Computed values

| Compound | Space group | Functional | Result | expt. |
|---|---|---|---|---|
| Al2Ti2O7 | C2/m, No. 12 | hybrid DFT (HSE06) | crystal density 3.474 g/cm3; average nearest-neighbor distance 1.811 Å; lattice parameter a 6.176 Å; lattice constant b 8.164 Å; lattice parameter c 5.100 Å; lattice parameter β (conventional cell) 103.4 ° | - |
| CoFe4Ni3 | C2, No. 5 | DFT (r2SCAN) | crystal density 8.412 g/cm3; average nearest-neighbor distance 2.432 Å; lattice parameter a 4.936 Å; lattice constant b 9.905 Å; lattice parameter c 4.414 Å; lattice parameter β (conventional cell) 123.0 ° | - |
| wurtzite zinc sulfide | - | DFT (PBEsol) | crystal density 4.199 g/cm3; average nearest-neighbor distance 2.320 Å; lattice parameter a 3.785 Å; lattice parameter c 6.212 Å; average distance from the Zn site to its 4 nearest neighbors 2.322 Å | density 4.09 g/cm³ (wurtzite 2H, X-ray density), a = 3.85, c = 6.29 Å (wurtzite) |
| SrCaNb2O6 | Pmn2_1, No. 31 | DFT (r2SCAN) | crystal density 5.353 g/cm3; average nearest-neighbor distance 2.123 Å; lattice parameter a 7.978 Å; lattice constant b 5.670 Å; lattice parameter c 5.616 Å; average distance from the Nb site to its 6 nearest neighbors 2.032 Å | - |
| GeP2O6F2 | P-3 | r2SCAN+D3(BJ) | crystal density 3.436 g/cm3; average nearest-neighbor distance 1.548 Å; lattice parameter a 4.803 Å; lattice parameter c 6.498 Å; average distance from the Ge site to its 6 nearest neighbors 1.864 Å | - |
| Mg2YPO6 | R3, No. 146 | hybrid DFT (HSE06) | crystal density 4.319 g/cm3; average nearest-neighbor distance 1.828 Å; lattice parameter a 5.077 Å; lattice parameter c 13.67 Å; average distance from the P site to its 6 nearest neighbors 1.729 Å | - |
| AgGaSTe | P3m1, No. 156 | r2SCAN+D3(BJ) | crystal density 5.970 g/cm3; average nearest-neighbor distance 2.540 Å; lattice parameter a 3.616 Å; average distance from the Ag site to its 4 nearest neighbors 2.669 Å | - |
| Hf2NbTl | Cmcm, No. 63 | DFT (r2SCAN) | crystal density 13.05 g/cm3; average nearest-neighbor distance 2.911 Å; lattice parameter a 6.595 Å; lattice constant b 10.13 Å; lattice parameter c 4.985 Å; average distance from the Tl site to its 12 nearest neighbors 3.123 Å | - |
| Na2InGaTe4 | Amm2, No. 38 | hybrid DFT (HSE06) | crystal density 4.243 g/cm3; average nearest-neighbor distance 2.780 Å | - |
| Pb3MgHg2Te6 | Cmmm, No. 65 | DFT (r2SCAN) | crystal density 7.967 g/cm3; average nearest-neighbor distance 3.042 Å; lattice parameter a 6.371 Å; lattice constant b 18.61 Å; lattice parameter c 6.373 Å; average distance from the Mg site to its 6 nearest neighbors 3.086 Å | - |
| Rb6O2ClBr | Cmmm, No. 65 | DFT (r2SCAN) | crystal density 3.425 g/cm3; average nearest-neighbor distance 2.899 Å; lattice parameter a 10.69 Å; lattice constant b 10.70 Å; lattice parameter c 5.598 Å; average distance from the Rb site to its 2 nearest neighbors 2.766 Å | - |
| FeCoAl | P6_3/mmc, No. 194 | DFT (PBEsol) | crystal density 6.808 g/cm3; average nearest-neighbor distance 2.370 Å; lattice parameter a 4.060 Å; lattice parameter c 4.843 Å; average distance from the Al site to its 11 nearest neighbors 2.519 Å | - |
| gallium tantalate (GaTaO4) | Pnc2, No. 30 | hybrid DFT (HSE06) | crystal density 8.174 g/cm3; average nearest-neighbor distance 1.929 Å | - |
| Li2Ba2PBi | P-6m2, No. 187 | hybrid DFT (HSE06) | crystal density 5.008 g/cm3; average nearest-neighbor distance 2.978 Å; lattice parameter a 4.748 Å; lattice parameter c 8.976 Å; average distance from the P site to its 3 nearest neighbors 2.741 Å | - |
| Zn3SnCd6S2Te8 | P1, No. 1 | hybrid DFT (HSE06) | crystal density 5.414 g/cm3; average nearest-neighbor distance 2.638 Å; lattice parameter a 7.670 Å; lattice constant b 7.724 Å; lattice parameter c 11.97 Å; Sn-site bond distance averaged over the first neighbor shell 2.947 Å | - |
| PbP | R-3m, No. 166 | r2SCAN+D3(BJ) | crystal density 6.922 g/cm3; average nearest-neighbor distance 2.644 Å; lattice parameter a 4.069 Å; lattice parameter c 23.91 Å; average distance from the Pb site to its 4 nearest neighbors 2.758 Å | - |